Simulation summary

At the HSE06 level, a Pb atom occupying an In lattice site (next to 8 In and 4 Y) in YScIn6 in P4/mmm (1 in 24) shows an electronic density of states near the Fermi level (within about 0.4 eV) of 0.370 states/eV per atom.